1. uncovered (111) face of rhodium, surface Rh atom (bonded to H and 9 Rh, and to Ge of the adsorbate; 0.1 Å above the adsorbate-free surface's top heavy atom; one of 3 alike) beside reacted GeH4 (split into GeH (on Rh) and 3 × H (on Rh)), adsorbate coverage of 1.01 per nm²: r2SCAN on r2SCAN+rVV10 geometries (remark: other products may be lower) ground-state Bader charge of Rh -0.13 e, Bader charge of Rh with the core hole (hole charge included) -0.22 e